formula & symmetry & functional & atomic volume [Å^3/atom] \\
\hline
AlCu₃Sr₂Ge₄ & #115 & r²SCAN & 19 \\
HfAg₂BaF₈ & #10 & r²SCAN & 16 \\
ZnPdP2O7 & Imma & r²SCAN & 11 \\
CdMgS₂ & #12 & r²SCAN & 23 \\
C₁₄H₁₃N₅O₂S & #2 & r2SCAN+rVV10 & 10 \\
In₃Ag₂Ca₂ & #12 & r²SCAN & 25 \\
Au₉Ag₂Sb & #123 & r²SCAN & 18 \\
MgRaS₂ & #59 & r2SCAN+rVV10 & 26 \\